Task: estimate the r2SCAN+rVV10 result for a 2D slab of MnC2O6 [R-3] (thickness of 4 layers) (remark: doubtful: the result may have an error that comes from the set-up or the analysis).
Answer: harmonic average of the effective mass of holes over crystal directions 1.461 m₀

Q: What does PET-OMat-S (machine-learned potential) give for MgPbS2 [R-3m]?
A: The modulus of rigidity (Hill average) is 33.22 GPa, the E_VRH is 84.55 GPa, the C11 is 96.36 GPa, the C12 is 39.16 GPa, the C13 is 43.68 GPa and the C33 is 114.3 GPa.

Task: estimate the DFT (PBEsol) result for the (110) surface of CoNi3 [P4/mmm] (3.5 Å film).
Answer: average DOS within approximately ±0.2 eV of the Fermi level 1.565 states/eV per atom, spin polarization ratio near the Fermi energy -78.33 % and maximum local spin moment 1.863 μ_B

Task: estimate the r2SCAN+rVV10 result for a Bi-on-vanadium substitution in Rb2VAs2 [Ibam] (1/6 substitution).
Answer: total spin moment per cell 4 μ_B and maximum local spin moment 1.380 μ_B

Q: What does DFT (PBEsol) give for a (010)-oriented La3PSe2 surface [C2/m] (12.7-Å-thick slab)?
A: The calculated bandgap is 0.00 eV.

Q: What does PET-OMat-S (machine-learned potential) give for a (11-20)-oriented Ti2Mo3 surface [R-3m] (6.6-Å-thick slab)?
A: The surface energy γ is 2.26 J/m2.

Q: What does DFT (PBEsol) give for RaSb2O6 [P-31m]?
A: The bulk elastic modulus is 91 GPa.

Task: estimate the r2SCAN meta-GGA result for an In-on-Si substitution in ditantalum silicide [I4/mcm] (1/8 substitution).
Answer: unit-cell parameter a 6.213 Å, unit-cell edge length c 5.102 Å, average distance from the dopant site to its 10 nearest neighbors 2.717 Å and relative change in mean atomic volume 2.521 %